Calculated properties

SG4 predicts that Na(Ca) in Ca2Mg3Ir in P6_3/mmc (1/12 substitution) has an electronic DOS in a window of about ±0.4 eV centered on the Fermi energy of 0.567 states/eV per atom. hybrid DFT (HSE06) predicts that Nb6WRh in I4/mmm has an electronic DOS in a window of about ±0.4 eV centered on the Fermi energy of 0.572 states/eV per atom. N12 predicts that Cs4TlBi3 in Pmm2 has an electronic DOS in a window of about ±0.4 eV centered on the Fermi energy of 0.486 states/eV per atom. DFT-PBEsol gives Au(Rh) in Zr5Rh2Pt in Fmmm (1/8 substitution) an electronic DOS in a window of about ±0.4 eV centered on the Fermi energy of 1.102 states/eV per atom. r2SCAN+SOC gives a neutral V vacancy (site 2 of 7) in V13Pd3 in Amm2 (32-atom cell) an electronic DOS in a window of about ±0.4 eV centered on the Fermi energy of 1.015 states/eV per atom. DFT (r2SCAN) gives ZrNbB2 in C2 an electronic DOS in a window of about ±0.4 eV centered on the Fermi energy of 0.375 states/eV per atom. r2SCAN+rVV10 predicts that Ru(Fe) in WFeCo2 in P4/mmm (1/8 substitution) has an electronic DOS in a window of about ±0.4 eV centered on the Fermi energy of 0.751 states/eV per atom. MGGAC gives Hf2VN3 in P-3m1 (remark: doubtful) an electronic DOS in a window of about ±0.4 eV centered on the Fermi energy of 0.520 states/eV per atom. DFT-PBEsol gives Co(Ni) in YNiSi in I4_1md (1/10 substitution) an electronic DOS in a window of about ±0.4 eV centered on the Fermi energy of 0.744 states/eV per atom. DFT (r2SCAN) predicts that CaPd4Ga6 in P-6m2 has an electronic DOS in a window of about ±0.4 eV centered on the Fermi energy of 0.340 states/eV per atom. WC predicts that Fe(Be) in BeCu in Pm-3m (1/16 substitution) has an electronic DOS in a window of about ±0.4 eV centered on the Fermi energy of 0.303 states/eV per atom, a spin polarization near the Fermi level of -21.34 %, a total spin magnetic moment of the cell of 1.709 μ_B and a maximum local spin moment of 1.931 μ_B. DFT (r2SCAN) predicts that S(O) (site 4 of 8) in TiV2NbO8 in Pm (1/16 substitution) has an electronic DOS in a window of about ±0.4 eV centered on the Fermi energy of 0.212 states/eV per atom, a spin polarization near the Fermi level of 39.05 %, a total spin magnetic moment of the cell of 5.955 μ_B and a maximum local spin moment of 1.239 μ_B. DFT (LDA) gives S(Se) (site 1 of 3) in La6BiSe5 in C2/m (1/15 substitution) an electronic DOS in a window of about ±0.4 eV centered on the Fermi energy of 0.495 states/eV per atom. HSE06+D3(BJ) gives Bi substituting for Mo (site 2 of 2) in TaMo3Se8 in Imm2 (1 in 6) an electronic DOS in a window of about ±0.4 eV centered on the Fermi energy of 0.333 states/eV per atom. DFT (r2SCAN) predicts that As(Ge) (site 1 of 2) in SrLaIr4Ge4 in P4/mmm (1/16 substitution) has an electronic DOS in a window of about ±0.4 eV centered on the Fermi energy of 0.360 states/eV per atom. optB88-vdW gives Nb(Ta) in HfTaSe in P4/nmm (1/8 substitution) an electronic DOS in a window of about ±0.4 eV centered on the Fermi energy of 0.581 states/eV per atom.